## monoclinic BiInSn$_6$Te$_8$ in Pm, no. 6, H$_{\mathrm{i}}$
r2SCAN meta-GGA results
volume change on inserting one H atom: 18.0 Å³
M$_{tot}$(host cell + one H atom) − M$_{tot}$(host cell): 0.00 μB

## triclinic Bi$_3$AsO$_6$ in P-1, no. 2
HSE06 hybrid DFT results
theoretical energy gap: 3.69 eV

## tetragonal Ba$_5$PtSe$_4$ in I4/m, no. 87, neutral V$_{\mathrm{Se}}$, Se-rich
r2SCAN+rVV10 results
formation energy: 4.99 eV

## hexagonal SrMg$_2$N$_2$ in P6$_3$/mmc, no. 194
HSE06 hybrid DFT results
formation energy per atom: -0.69 eV per atom

## Hf2CuBi2 in I4/mmm
r2SCAN+rVV10 results
shear modulus: 21 GPa
modulus of elasticity: 56 GPa

## tetragonal NiB in P4$_2$/nmc, no. 137, (110) surface, no spin
r2SCAN meta-GGA results
vacuum work function: 5.31 eV

## triclinic Tl$_2$Co$_5$O$_{10}$ in P-1, no. 2
r2SCAN meta-GGA results
largest local moment: 0.68 μB
magnetisation μ$_{0M}$: 0.00 T
energy by which FM order is favored over the best competing order: -20 meV per magnetic atom

## trigonal Lu$_3$O in P-3m1, no. 164
r2SCAN meta-GGA results
shear modulus: 37 GPa
modulus of elasticity: 93 GPa

## orthorhombic Sr$_7$Cu$_6$Ti$_6$O$_{17}$S$_6$ in Immm, no. 71, element: Cu, temperature: 600, vacancies: 0
PET-MAD corrected by r2SCAN+U, by classical dynamics results
log10 tracer self-diffusion coefficient of copper at 600 K with no defects introduced (DFT-corrected force-field MD, value or upper bound): -5.93 cm²/s
Arrhenius barrier E$_{act}$ for Cu diffusion in the ideal crystal, by MD with a DFT-corrected force field: 0.30 eV

## orthorhombic Nb$_2$Al$_2$GeSi in Pmma, no. 51
r2SCAN meta-GGA results
mass per unit volume: 5.92 g/cm3
E$_{compound}$ − E$_{competing}$ phases: 74 meV/atom
cohesive energy: 5.18 eV per atom
total density of states (TDOS) at E$_F$: 0.24 per eV per atom

## Ti5B6 in Cmmm, (010) surface
GGA-PBEsol results
surface formation energy: 2.28 J/m²

## BaHfAlP3 in Cmcm
r2SCANh results
theoretical lowest direct bandgap: 0.48 eV
mass per unit volume: 5.19 g/cm3
E$_{compound}$ − E$_{competing}$ phases: 18 meV/atom